Calculated properties

Compound; System; Functional; Remark; Specific resistance added to the clean boundary's [fΩ m²]; Specific resistance [fΩ m²]; Mean electron reflection probability [%]; Landauer conductance per area [×10¹⁵ S/m²]
Ni at the Σ7 (0001) twist grain boundary in hcp Ru; substituting for Ru, 2.26 solute atoms per nm²; LAK + Landauer transport; "the same calculation in r2SCAN missed its lab check on pure metals' clean boundaries; the solute changed the boundary's structure; may not be converged"; 0.006; 0.639; 52.0; 0.8136
Ta-doped Σ9 (221)[1-10] symmetric tilt grain boundary in fcc Rh; substituting for Rh, 1.15 solute atoms per nm²; PBEsol + Landauer transport; "the same calculation in r2SCAN missed its lab check on pure metals' clean boundaries; may not be converged"; 0.051; 0.458; 50.7; 1.107
F at the Σ9 (221)[1-10] symmetric tilt grain boundary in fcc Ir; substituting for Ir, 1.13 solute atoms per nm²; r2SCAN + Landauer transport; "this method missed its lab check on pure metals' clean boundaries; may not be converged"; 0.020; 0.654; 56.2; 0.8582
Cl-decorated Σ5 (310)[001] symmetric tilt grain boundary in bcc W; substituting for W, 3.15 solute atoms per nm²; r2SCAN + Landauer transport; "this method missed its lab check on pure metals' clean boundaries; the solute changed the boundary's structure; may not be converged"; 0.51; 1.65; 58.9; 0.3574